Relaxed structures from a DFT study of interstitial Ge at the Lomer edge dislocation in Si (Fd-3m)

They can include metastable forms and reference structures, such as a clean host or a free molecule. Learned potentials proposed many of the starting structures, and made any amorphous part.

The defect in the dipole's cell (GeSi560), relaxed in r2SCAN:
561
Lattice="19.118 -19.3038 -1.9265 19.1181 19.3038 1.9234 0 0 15.3992" pbc="T T T"
Si 29.327 -4.542 -0.058
Si 19.211 -17.243 0.007
Si 21.225 -15.863 0.001
Si 17.41 -15.826 0.016
Si 15.888 -11.68 0.008
Si 19.638 -11.721 0.013
Si 23.465 -11.734 0.003
Si 12.118 -11.565 0.007
Si 25.44 -10.375 0.002
Si 14.041 -10.299 0.005
Si 17.778 -10.319 0.005
Si 21.554 -10.336 0.006
Si 8.273 -6.476 0.003
Si 12.111 -6.474 0.002
Si 15.819 -6.311 0.002
Si 19.521 -6.193 -0.001
Si 23.389 -6.162 -0.007
Si 27.353 -6.018 -0.023
Si 31.277 -6.016 -0.017
Si 10.191 -5.239 0.002
Si 6.492 -5.025 0.002
Si 13.893 -5.024 0.001
Si 17.569 -4.815 -0.001
Si 21.385 -4.805 -0.005
Si 25.282 -4.735 -0.014
Si 33.347 -4.728 -0.002
Si 9.004 -1.245 0.001
Si 11.384 -1.244 0.001
Si 5.421 -0.764 0.003
Si 14.969 -0.762 -0.001
Si 1.557 -0.704 0.007
Si 18.838 -0.707 -0.002
Si 22.711 -0.664 -0.005
Si 35.928 -0.656 0.009
Si 26.657 -0.546 -0.016
Si 32.012 -0.518 0.024
Si 18.861 -18.587 1.93
Si 17.595 -14.467 1.931
Si 21.398 -14.496 1.925
Si 19.542 -13.097 1.927
Si 23.394 -13.141 1.921
Si 15.824 -12.995 1.932
Si 10.191 -9.016 1.928
Si 14.043 -9.012 1.928
Si 17.777 -8.982 1.927
Si 21.551 -8.945 1.924
Si 25.447 -8.926 1.915
Si 29.312 -8.911 1.914
Si 8.26 -7.751 1.927
Si 12.12 -7.749 1.927
Si 15.886 -7.624 1.926
Si 19.621 -7.56 1.923
Si 23.466 -7.562 1.918
Si 27.374 -7.467 1.906
Si 10.192 -3.993 1.926
Si 6.585 -3.724 1.927
Si 13.801 -3.722 1.925
Si 17.38 -3.458 1.923
Si 21.206 -3.434 1.92
Si 25.155 -3.34 1.912
Si 33.473 -3.335 1.928
Si 29.316 -3.1 1.891
Si 8.504 -2.478 1.926
Si 11.88 -2.478 1.926
Si 4.992 -2.098 1.927
Si 15.395 -2.096 1.923
Si 19.189 -2.051 1.922
Si 23.046 -2.019 1.917
Si 35.581 -2.013 1.93
Si 27.053 -1.895 1.907
Si 31.584 -1.883 1.936
Si 7.945 1.899 1.925
Si 12.446 1.899 1.923
Si 3.949 2.026 1.928
Si 16.444 2.026 1.922
Si 20.3 2.058 1.921
Si 24.099 2.097 1.918
Si 27.628 2.465 1.923
Si 31.008 2.474 1.93
Si 10.195 3.116 1.923
Si 6.052 3.347 1.925
Si 14.339 3.348 1.923
Si 18.284 3.442 1.922
Si 22.113 3.46 1.922
Si 25.706 3.711 1.923
Si 32.928 3.723 1.933
Si 29.314 3.983 1.927
Si 8.258 7.492 1.921
Si 12.129 7.495 1.921
Si 16.032 7.58 1.921
Si 19.878 7.564 1.924
Si 23.617 7.611 1.925
Si 27.381 7.733 1.926
Si 10.193 8.94 1.918
Si 14.053 8.95 1.918
Si 17.956 8.959 1.926
Si 21.729 8.976 1.926
Si 25.459 9 1.926
Si 29.307 9.006 1.928
Si 23.684 12.99 1.926
Si 16.118 13.145 1.926
Si 19.983 13.108 1.928
Si 18.123 14.502 1.928
Si 21.935 14.487 1.927
Si 34.544 2.118 1.952
Si 19.631 -11.731 3.848
Si 23.463 -11.737 3.839
Si 25.438 -10.378 3.829
Si 17.779 -10.319 3.849
Si 21.55 -10.343 3.842
Si 19.52 -6.194 3.847
Si 23.386 -6.164 3.841
Si 27.341 -6.029 3.835
Si 31.273 -6.02 3.84
Si 17.568 -4.815 3.848
Si 21.383 -4.805 3.844
Si 25.276 -4.738 3.837
Si 29.309 -4.557 3.824
Si 14.969 -0.762 3.847
Si 18.837 -0.707 3.845
Si 22.709 -0.666 3.841
Si 26.656 -0.548 3.834
Si 7.55 0.548 3.85
Si 12.836 0.548 3.848
Si 16.775 0.672 3.847
Si 20.646 0.714 3.844
Si 24.52 0.764 3.841
Si 10.195 4.579 3.846
Si 6.175 4.745 3.848
Si 14.214 4.747 3.847
Si 18.104 4.814 3.846
Si 21.922 4.817 3.846
Si 8.235 6.042 3.845
Si 12.155 6.045 3.845
Si 16.104 6.177 3.846
Si 19.972 6.197 3.848
Si 25.458 10.286 3.85
Si 14.057 10.383 3.845
Si 12.132 11.838 3.838
Si 19.216 -17.242 3.853
Si 21.228 -15.863 3.851
Si 17.42 -15.817 3.852
Si 15.891 -11.679 3.853
Si 12.123 -11.561 3.854
Si 14.045 -10.296 3.852
Si 8.272 -6.476 3.852
Si 12.11 -6.474 3.851
Si 15.818 -6.311 3.85
Si 10.19 -5.239 3.851
Si 6.49 -5.025 3.852
Si 13.892 -5.024 3.85
Si 33.341 -4.731 3.854
Si 9.002 -1.245 3.85
Si 11.383 -1.244 3.85
Si 5.417 -0.764 3.852
Si 1.551 -0.706 3.855
Si 35.917 -0.66 3.855
Si 31.975 -0.541 3.875
Si 3.613 0.672 3.853
Si 34.114 0.778 3.869
Si 28.125 1.233 3.851
Si 30.509 1.24 3.856
Si 25.613 5.006 3.854
Si 33.014 5.02 3.859
Si 29.309 5.221 3.858
Si 23.685 6.298 3.851
Si 27.391 6.46 3.853
Si 31.227 6.463 3.856
Si 21.727 10.315 3.85
Si 17.956 10.352 3.851
Si 16.041 11.743 3.851
Si 19.884 11.74 3.852
Si 23.616 11.676 3.85
Si 22.124 15.844 3.852
Si 18.301 15.872 3.855
Si 20.318 17.255 3.853
Si 25.421 -8.957 5.749
Si 27.334 -7.517 5.735
Si 18.879 -18.582 5.78
Si 17.603 -14.462 5.776
Si 21.405 -14.49 5.773
Si 19.548 -13.091 5.774
Si 23.401 -13.132 5.769
Si 15.831 -12.99 5.778
Si 10.19 -9.017 5.777
Si 14.042 -9.013 5.776
Si 17.772 -8.986 5.774
Si 21.536 -8.959 5.765
Si 29.302 -8.919 5.765
Si 8.26 -7.751 5.776
Si 12.119 -7.75 5.776
Si 15.883 -7.625 5.774
Si 19.612 -7.564 5.769
Si 23.448 -7.579 5.757
Si 10.191 -3.993 5.776
Si 6.584 -3.724 5.776
Si 13.798 -3.723 5.774
Si 17.374 -3.459 5.772
Si 21.194 -3.436 5.768
Si 25.133 -3.343 5.761
Si 33.476 -3.333 5.782
Si 29.296 -3.101 5.758
Si 8.504 -2.478 5.775
Si 11.879 -2.478 5.775
Si 4.992 -2.097 5.777
Si 15.39 -2.095 5.773
Si 19.18 -2.05 5.77
Si 23.031 -2.018 5.766
Si 35.586 -2.011 5.782
Si 27.03 -1.899 5.759
Si 31.588 -1.883 5.818
Si 7.946 1.899 5.774
Si 12.444 1.9 5.772
Si 3.951 2.026 5.776
Si 16.439 2.027 5.771
Si 20.293 2.059 5.768
Si 24.088 2.099 5.765
Si 34.563 2.132 5.775
Si 27.628 2.443 5.792
Si 31.005 2.465 5.787
Si 10.195 3.117 5.771
Si 6.053 3.348 5.773
Si 14.337 3.349 5.771
Si 18.28 3.443 5.77
Si 22.106 3.463 5.769
Si 25.708 3.7 5.78
Si 32.927 3.717 5.784
Si 29.309 3.972 5.786
Si 8.258 7.49 5.767
Si 12.129 7.494 5.769
Si 16.033 7.578 5.773
Si 19.877 7.564 5.774
Si 23.615 7.615 5.775
Si 27.38 7.739 5.776
Si 10.193 8.938 5.765
Si 14.055 8.947 5.77
Si 17.954 8.961 5.775
Si 21.726 8.979 5.775
Si 25.457 9.003 5.775
Si 29.309 9.007 5.776
Si 23.682 12.99 5.775
Si 16.114 13.144 5.778
Si 19.98 13.108 5.777
Si 18.119 14.501 5.78
Si 21.933 14.487 5.777
Si 27.28 -6.088 7.644
Si 29.222 -4.655 7.6
Si 19.228 -17.236 7.703
Si 21.237 -15.857 7.701
Si 17.437 -15.804 7.704
Si 15.893 -11.679 7.703
Si 19.633 -11.73 7.7
Si 23.465 -11.733 7.695
Si 12.125 -11.561 7.704
Si 25.44 -10.372 7.688
Si 14.046 -10.296 7.702
Si 17.78 -10.318 7.701
Si 21.551 -10.34 7.696
Si 8.271 -6.476 7.701
Si 12.107 -6.475 7.7
Si 15.811 -6.314 7.699
Si 19.504 -6.2 7.693
Si 23.354 -6.184 7.68
Si 31.261 -6.021 7.702
Si 10.188 -5.239 7.7
Si 6.491 -5.025 7.701
Si 13.887 -5.025 7.699
Si 17.556 -4.815 7.697
Si 21.358 -4.809 7.692
Si 25.226 -4.755 7.676
Si 33.342 -4.721 7.709
Si 9.003 -1.245 7.7
Si 11.382 -1.245 7.7
Si 5.425 -0.763 7.701
Si 14.961 -0.761 7.696
Si 1.567 -0.702 7.703
Si 18.822 -0.706 7.694
Si 22.68 -0.664 7.688
Si 35.945 -0.654 7.702
Si 26.602 -0.557 7.682
Si 32.076 -0.476 7.707
Si 7.554 0.549 7.699
Si 12.833 0.549 7.697
Si 3.623 0.675 7.702
Si 16.767 0.674 7.696
Si 20.63 0.717 7.692
Si 24.494 0.767 7.688
Si 34.172 0.821 7.699
Si 28.126 1.194 7.72
Si 30.52 1.232 7.72
Si 10.195 4.579 7.696
Si 6.176 4.746 7.697
Si 14.214 4.747 7.697
Si 18.106 4.812 7.696
Si 21.923 4.817 7.696
Si 25.613 5.01 7.7
Si 33.022 5.025 7.703
Si 29.315 5.231 7.702
Si 8.234 6.042 7.693
Si 12.154 6.045 7.695
Si 16.106 6.174 7.696
Si 19.973 6.197 7.698
Si 23.684 6.301 7.699
Si 27.393 6.464 7.701
Si 31.234 6.468 7.702
Si 21.726 10.316 7.7
Si 25.456 10.288 7.7
Si 14.053 10.383 7.697
Si 17.955 10.351 7.701
Si 16.039 11.742 7.703
Si 19.883 11.74 7.702
Si 23.615 11.677 7.7
Si 12.123 11.837 7.695
Si 22.125 15.844 7.702
Si 18.304 15.873 7.705
Si 20.321 17.256 7.704
Si 28.679 -3.389 9.507
Si 18.905 -18.576 9.634
Si 17.605 -14.458 9.636
Si 21.406 -14.489 9.626
Si 19.55 -13.089 9.628
Si 23.401 -13.132 9.622
Si 15.833 -12.988 9.631
Si 10.191 -9.016 9.627
Si 14.043 -9.013 9.628
Si 17.774 -8.985 9.626
Si 21.54 -8.954 9.622
Si 25.43 -8.94 9.614
Si 29.3 -8.922 9.614
Si 8.26 -7.751 9.627
Si 12.12 -7.749 9.626
Si 15.884 -7.624 9.626
Si 19.614 -7.561 9.623
Si 23.452 -7.569 9.617
Si 27.35 -7.491 9.604
Si 10.189 -3.995 9.626
Si 6.593 -3.726 9.627
Si 13.787 -3.726 9.625
Si 17.34 -3.463 9.623
Si 21.109 -3.449 9.619
Si 24.912 -3.385 9.606
Si 33.643 -3.353 9.644
Si 8.508 -2.477 9.626
Si 11.873 -2.479 9.625
Si 5.009 -2.095 9.628
Si 15.37 -2.095 9.623
Si 19.132 -2.052 9.621
Si 22.909 -2.023 9.617
Si 26.731 -1.969 9.591
Si 35.679 -2.006 9.637
Si 7.949 1.9 9.624
Si 12.444 1.9 9.623
Si 3.958 2.029 9.626
Si 16.441 2.027 9.622
Si 20.297 2.059 9.621
Si 24.094 2.099 9.618
Si 34.588 2.153 9.634
Si 27.64 2.463 9.623
Si 31.021 2.484 9.628
Si 10.196 3.117 9.622
Si 6.057 3.349 9.623
Si 14.338 3.349 9.622
Si 18.282 3.442 9.622
Si 22.11 3.462 9.621
Si 25.709 3.705 9.624
Si 32.944 3.729 9.632
Si 29.322 3.987 9.627
Si 8.255 7.488 9.619
Si 12.128 7.492 9.62
Si 16.034 7.576 9.621
Si 19.877 7.564 9.623
Si 23.615 7.615 9.624
Si 27.38 7.74 9.625
Si 10.189 8.933 9.616
Si 14.055 8.942 9.619
Si 17.955 8.96 9.625
Si 21.726 8.98 9.625
Si 25.457 9.004 9.625
Si 29.311 9.007 9.626
Si 23.683 12.989 9.625
Si 16.113 13.146 9.629
Si 19.982 13.108 9.626
Si 18.125 14.505 9.632
Si 21.936 14.488 9.627
Si 32.077 -1.654 9.74
Ge 29.89 -1.833 10.749
Si 23.467 -11.732 11.547
Si 25.442 -10.37 11.544
Si 21.551 -10.339 11.549
Si 31.251 -6.017 11.51
Si 17.555 -4.816 11.549
Si 21.357 -4.808 11.547
Si 25.218 -4.744 11.544
Si 29.198 -4.649 11.529
Si 14.963 -0.761 11.549
Si 18.826 -0.705 11.549
Si 22.687 -0.662 11.547
Si 26.625 -0.559 11.522
Si 12.834 0.549 11.549
Si 16.769 0.674 11.548
Si 20.634 0.716 11.548
Si 24.505 0.764 11.54
Si 28.141 1.201 11.528
Si 30.556 1.223 11.54
Si 10.195 4.579 11.547
Si 6.177 4.747 11.549
Si 14.215 4.747 11.547
Si 18.106 4.812 11.547
Si 21.924 4.817 11.547
Si 25.614 5.01 11.547
Si 8.235 6.042 11.546
Si 12.154 6.044 11.546
Si 16.106 6.174 11.547
Si 19.973 6.197 11.548
Si 23.685 6.301 11.548
Si 21.726 10.316 11.55
Si 14.057 10.377 11.543
Si 12.124 11.82 11.536
Si 19.232 -17.233 11.561
Si 21.24 -15.857 11.554
Si 17.465 -15.773 11.591
Si 15.893 -11.678 11.556
Si 19.634 -11.729 11.555
Si 12.124 -11.56 11.555
Si 14.046 -10.295 11.554
Si 17.781 -10.317 11.553
Si 8.271 -6.477 11.553
Si 12.107 -6.476 11.552
Si 15.811 -6.315 11.553
Si 19.503 -6.2 11.551
Si 23.352 -6.181 11.552
Si 27.262 -6.084 11.559
Si 10.189 -5.24 11.551
Si 6.492 -5.026 11.552
Si 13.887 -5.025 11.551
Si 33.35 -4.733 11.556
Si 9.006 -1.245 11.551
Si 11.384 -1.245 11.551
Si 5.432 -0.762 11.553
Si 1.585 -0.7 11.559
Si 35.982 -0.641 11.566
Si 7.559 0.55 11.55
Si 3.634 0.677 11.555
Si 34.296 0.926 11.639
Si 33.025 5.027 11.558
Si 29.316 5.233 11.551
Si 27.393 6.465 11.55
Si 31.236 6.469 11.553
Si 25.457 10.288 11.55
Si 17.956 10.351 11.55
Si 16.039 11.74 11.551
Si 19.883 11.741 11.552
Si 23.615 11.678 11.55
Si 22.152 15.842 11.552
Si 18.371 15.872 11.558
Si 20.362 17.261 11.556
Si 32.277 -0.353 11.656
Si 29.336 -3.036 13.38
Si 27.044 -1.887 13.45
Si 18.87 -18.584 13.48
Si 21.407 -14.488 13.48
Si 17.616 -14.443 13.511
Si 19.557 -13.079 13.492
Si 23.403 -13.131 13.474
Si 15.83 -12.989 13.483
Si 10.19 -9.018 13.478
Si 14.041 -9.014 13.48
Si 17.772 -8.986 13.48
Si 21.538 -8.956 13.477
Si 25.424 -8.95 13.478
Si 29.304 -8.915 13.463
Si 8.26 -7.752 13.478
Si 12.119 -7.75 13.477
Si 15.883 -7.626 13.478
Si 19.612 -7.564 13.477
Si 23.45 -7.575 13.476
Si 27.34 -7.506 13.481
Si 10.193 -3.993 13.476
Si 6.588 -3.725 13.477
Si 13.8 -3.723 13.476
Si 17.376 -3.458 13.473
Si 21.198 -3.434 13.47
Si 25.144 -3.336 13.463
Si 33.503 -3.326 13.476
Si 8.507 -2.478 13.476
Si 11.881 -2.478 13.476
Si 4.998 -2.096 13.477
Si 15.392 -2.095 13.473
Si 19.183 -2.05 13.472
Si 23.036 -2.016 13.468
Si 35.606 -2.003 13.477
Si 31.657 -1.834 13.474
Si 7.95 1.9 13.476
Si 12.445 1.9 13.474
Si 3.96 2.03 13.48
Si 16.442 2.027 13.473
Si 20.297 2.059 13.473
Si 24.094 2.096 13.467
Si 27.637 2.446 13.46
Si 31.02 2.472 13.477
Si 10.197 3.117 13.473
Si 14.338 3.349 13.473
Si 6.058 3.35 13.476
Si 18.282 3.443 13.473
Si 22.111 3.461 13.471
Si 25.713 3.7 13.467
Si 32.942 3.727 13.484
Si 29.319 3.974 13.466
Si 8.256 7.489 13.471
Si 12.128 7.493 13.47
Si 16.034 7.577 13.472
Si 19.878 7.564 13.473
Si 23.615 7.615 13.473
Si 27.38 7.739 13.475
Si 10.189 8.935 13.468
Si 14.055 8.944 13.47
Si 17.955 8.96 13.475
Si 21.726 8.98 13.474
Si 25.457 9.004 13.475
Si 29.31 9.007 13.476
Si 23.684 12.989 13.477
Si 16.117 13.137 13.482
Si 19.984 13.106 13.479
Si 18.127 14.503 13.48
Si 21.937 14.487 13.477
Si 34.628 2.197 13.56
Si 7.553 0.548 15.4
Si 12.837 0.548 15.398
Si 3.618 0.673 15.403
Si 16.776 0.672 15.397
Si 20.647 0.714 15.396
Si 24.523 0.765 15.391
Si 34.142 0.8 15.427
Si 28.133 1.23 15.397
Si 30.518 1.241 15.403
Si 10.196 4.58 15.398
Si 6.178 4.747 15.4
Si 14.215 4.747 15.397
Si 18.106 4.813 15.397
Si 21.924 4.816 15.396
Si 25.614 5.007 15.393
Si 33.018 5.028 15.408
Si 29.313 5.222 15.396
Si 8.235 6.043 15.397
Si 12.155 6.045 15.396
Si 16.106 6.175 15.397
Si 19.974 6.197 15.398
Si 23.686 6.299 15.396
Si 27.394 6.46 15.397
Si 31.229 6.468 15.402
Si 17.958 10.348 15.402
Si 21.727 10.314 15.401
Si 25.457 10.286 15.401
Si 14.05 10.387 15.39
Si 16.042 11.737 15.403
Si 19.885 11.738 15.403
Si 23.616 11.676 15.401
Si 12.12 11.846 15.38
Si 22.132 15.844 15.402
Si 18.317 15.874 15.405
Si 20.331 17.258 15.403
